Crystal  Space group  System  Method  Remark  Result
Cd2HgZn2S5  Cm  neutral Cd vacancy (site 2 of 2), 30-atom cell  hybrid DFT (HSE06)  -  calculated widest gap in the density of states around EF 2.027 eV; calculated E_gap (HOMO-LUMO) 0.000 eV
Ni3Au3Te8  R-3m  In substituting for Au (6-fold site), 1 in 6  PET-MAD-S 1.6 (machine-learned potential)  -  ΔE_sub -0.64 eV
tetragonal La₂RhAl₄Ge₂  #139  -  PET-OMAD-S (machine-learned potential)  without LO-TO splitting  maximum zone-center phonon frequency (no LO-TO splitting) 358 cm^-1
MnAl  Pm-3m  (110) surface, 10.3 Å film  r²SCAN+rVV10  -  surface energy σ 1.71 J m⁻²
monoclinic Fe₆Ga₂Al (100) surface  #12  3.9 Å thick film  SevenNet-l3i5 (machine-learned potential)  doubtful: the cells may differ in a second way, such as a distortion that only some of them made, so their differences needn't come from the stated change  surface energy σ 1.83 J m⁻²
Hf4Co7Ge6  Im-3m  Ni substituting for Co (6-fold site), 14.3% Ni  r²SCAN+SOC  -  DOS within ~0.4 eV of EF 0.545 states/eV per atom
hexagonal Ni₅Ge₃  #193  -  hybrid DFT (HSE06)  -  DOS within ~0.4 eV of EF 0.257 states/eV per atom
BaLaPd2Ga2  -  (11-20) film, about 9 Å thick, with Sn for the outermost Ga  DFT-PBEsol  -  nearest-neighbor distance averaged over all atoms 2.749 Å; out-of-plane distance between the outermost atoms 7.516 Å; distance from a substituent to the closest unsubstituted atom of the slab 2.670 Å
monoclinic AgBi₂F₈ (110) surface  #12  10.5 Å thick film  DFT (LDA)  doubtful: it includes the strain energy of another functional's geometry  surface energy σ 0.66 J m⁻²
MgZn3SeTe3  Pmm2  neutral Te vacancy (next to 4 Zn), 32-atom cell, from the pure elements  r²SCAN+SOC  doubtful: it includes the strain energy of another functional's geometry  formation energy 3.46 eV
Sc2CoSnO6  R3  -  PBEsol+DMFT  -  largest persistent d-electron local moment in the paramagnet 2.874 Bohr magnetons; largest equal-time local magnetic moment of any d shell 2.900 Bohr magnetons
tetragonal LiAg₃Pb₄Te₄F₄  #121  -  HSE12  doubtful: it includes the strain energy of another functional's geometry  E_mix (ref. AgPbTeF and LiPbTeF, both P4/nmm) -3.044 meV per atom
monoclinic LiCdInSe₃ (010) surface  #8  4.2 Å thick film  DFT (r2SCAN)  -  valence band maximum below the vacuum level 6.28 eV
tetragonal Ta₄Mo₅ (110) surface  #139  6.8 Å thick film  r²SCAN+SOC  -  DOS within ~0.2 eV of EF 1.017 states/eV per atom
orthorhombic ordered In₁.₅Al₀.₅NP  #38  neutral P vacancy, 32 atoms per supercell  DFT (r2SCAN)  -  average outward displacement of the defect's nearest neighbors -0.121 Å; largest host-atom relaxation distance 0.388 Å
Sr2AgGa3Ge4  C222  -  BEEF-vdW  -  DOS within ~0.4 eV of EF 0.322 states/eV per atom
Sr2RhZn  R3m  (11-20) surface, 4.3 Å film  hybrid DFT (HSE06)  doubtful  DOS within ~0.2 eV of EF 0.619 states/eV per atom
hexagonal Fe₂Mo (101̄0) surface  #194  4.0 Å thick film  hybrid DFT (HSE06)  doubtful: it includes the strain energy of another functional's geometry  surface energy σ 2.34 J m⁻²
V10Mo  C2/m  -  MACE-MPA-0 (machine-learned potential)  -  heat of formation -0.03 eV per atom
monoclinic SnGe₉Si₂  #8  neutral Ge vacancy (site 5 of 9), 36-atom supercell, elemental reference states  DFT (r2SCAN)  -  formation energy 2.94 eV
monoclinic Al₇N₄P₃  #8  -  DFT-PBEsol  -  calculated widest gap in the density of states around EF 0.425 eV; calculated E_gap (HOMO-LUMO) 0.425 eV
orthorhombic MnPd₃Au₂Ni₆  #25  -  DFT (r2SCAN)  -  magnetic moment per atom 0.75 μ_B/atom
orthorhombic Ba₂Au₄AgSi₃  #21  Ge substitutional on Si (5-fold site), 1 out of 9  DFT (r2SCAN)  -  ΔE_sub -0.18 eV
tetragonal aluminum (Al)  #139  -  AM05  -  DOS within ~0.2 eV of EF 0.404 states/eV per atom; average vF 14.58 10⁵ m/s